compound & space group & functional & remark & energy relative to the composition-weighted average of AsS2 and PS2 in their P-3m1 forms [meV/atom] \\
\hline
trigonal AsP2S6 & P-31m, trigonal & PET-MAD-S 1.6 (machine-learned potential) & doubtful: it includes the strain energy of another functional's geometry & -21.30 \\